Simulation summary

DFT-PBE run on Cs₂AgSbCl₆ double perovskite (Fm-3m, cubic) (remark: doubtful: it includes the strain energy of another functional's geometry) finished: enthalpy of formation = -1.3 eV atom⁻¹
PET-MAD-S 1.6 (machine-learned potential) run on WMoSe2Te2 (Pm) (remark: doubtful: it includes the strain energy of another functional's geometry) finished: enthalpy of formation = -0.4 eV atom⁻¹
SCAN run on SbVC₂ (R3m, rhombohedral) (remark: doubtful: it includes the strain energy of another functional's geometry) finished: enthalpy of formation = 0.7 eV atom⁻¹
DFT-PBEsol run on SrBiSbO₆ (P312, trigonal) finished: enthalpy of formation = -1.7 eV atom⁻¹
DFT-PBEsol run on BaZrPI (R3m) finished: enthalpy of formation = -1.2 eV atom⁻¹
PBE+D2 run on Al₈C₄SO₃ (R3m, rhombohedral) (remark: doubtful: it includes the strain energy of another functional's geometry) finished: enthalpy of formation = -0.9 eV atom⁻¹
MACE-MPA-0 (machine-learned potential) run on CeCu2Ge2 (I4/mmm) finished: enthalpy of formation = -0.5 eV atom⁻¹
PET-OMAD-S (machine-learned potential) run on ordered In₀.₈Al₀.₂As (R3m, rhombohedral) finished: enthalpy of formation = -0.2 eV atom⁻¹
DFT-PBE run on Fe₃CoPtNi (Amm2, orthorhombic) finished: enthalpy of formation = -0.1 eV atom⁻¹
WC run on cuprostibite (Cu₂Sb) (remark: doubtful: it includes the strain energy of another functional's geometry) finished: enthalpy of formation = 0.0 eV atom⁻¹ [experimental value: formation enthalpy = -2.75 kcal/mol]
DFT-PBE run on SrCu₂Sb₂ (P4/nmm, tetragonal) (remark: doubtful: it includes the strain energy of another functional's geometry) finished: enthalpy of formation = -0.4 eV atom⁻¹
DFT-PBEsol run on Ni₂AuSn (Fm-3m, cubic) finished: enthalpy of formation = -0.1 eV atom⁻¹
MACE-MPA-0 (machine-learned potential) run on LaBa2TaO6 (C2/m) finished: enthalpy of formation = -3.3 eV atom⁻¹
DFT-PBEsol run on CrB-type ScSi finished: enthalpy of formation = -0.9 eV atom⁻¹
PBE+D3(BJ) run on 2H-SnS₂ (P-3m1, trigonal), free-standing 2D crystal, 1 ML finished: enthalpy of formation = -0.5 eV atom⁻¹
DFT-PBEsol run on YNi₂B₂C (I4/mmm, tetragonal) finished: enthalpy of formation = -0.6 eV atom⁻¹
PET-OMAD-S (machine-learned potential) run on VMoC₂ (R-3m, rhombohedral) finished: enthalpy of formation = -0.2 eV atom⁻¹
PET-OMat-S (machine-learned potential) run on Pb₄S₂SeTe (C2/m, monoclinic) finished: enthalpy of formation = -0.5 eV atom⁻¹
DFT-PBEsol run on LaAsO₄ (I4₁/amd, tetragonal) finished: enthalpy of formation = -2.3 eV atom⁻¹ [experimental value: LaAsO4 (P21/c): formation enthalpy = -1556.9 kJ/mol (298 K)]
PET-OMat-S (machine-learned potential) run on K4I2BrCl (I4/mmm) finished: enthalpy of formation = -1.7 eV atom⁻¹
SevenNet-l3i5 (machine-learned potential) run on SnSi₅C₃Ge₃ (P3m1, trigonal) finished: enthalpy of formation = 0.3 eV atom⁻¹
DFT-PBEsol run on pyrite-type PtBi₂ (Pa-3, cubic) finished: enthalpy of formation = -0.3 eV atom⁻¹
DFT-PBE run on Ca2ZrTiO6 (C2/m) finished: enthalpy of formation = -3.2 eV atom⁻¹
MACE-MPA-0 (machine-learned potential) run on Fe2CoAl (P4/mmm) (remark: doubtful: it relaxed to a cell whose proportions differ from the given one's by over 8%) finished: enthalpy of formation = -0.1 eV atom⁻¹
DFT (r2SCAN) run on ellisite (Tl₃AsS₃) (R3m, rhombohedral) finished: enthalpy of formation = -0.4 eV atom⁻¹
DFT-PBE run on CoNi₂Si₆ (I4/mmm, tetragonal) finished: enthalpy of formation = -0.4 eV atom⁻¹
SevenNet-0 (machine-learned potential) run on TaNbAsP (Imm2, orthorhombic) finished: enthalpy of formation = -0.7 eV atom⁻¹
PET-OMat-S (machine-learned potential) run on SnPbGe₂Se₃S (Cm, monoclinic) (remark: doubtful: it includes the strain energy of another functional's geometry) finished: enthalpy of formation = -0.3 eV atom⁻¹
MACE-MPA-0 (machine-learned potential) run on SnGeBi₂Sb₂Te₈ (C2/m, monoclinic) (remark: doubtful: it includes the strain energy of another functional's geometry) finished: enthalpy of formation = -0.2 eV atom⁻¹
PET-MAD-S 1.6+D3(BJ) (machine-learned potential) run on ICl₃F₁₂ (Cm, monoclinic) finished: enthalpy of formation = -0.9 eV atom⁻¹
r²SCAN+rVV10 run on HfTiS₂Se₂ (Pm, monoclinic) (remark: doubtful: it includes the strain energy of another functional's geometry) finished: enthalpy of formation = -1.6 eV atom⁻¹
DFT (LDA) run on AlIn₂GaTe₂Se₂ (C2, monoclinic) (remark: doubtful: it includes the strain energy of another functional's geometry) finished: enthalpy of formation = -0.2 eV atom⁻¹